{"formula": "CuMg4O5", "sg": "I4/mmm, tetragonal", "case": "Ag substituting for Cu (AgCu), 1 of 5 replaced", "xc": "r²SCAN", "substitution energy [eV]": 1.57}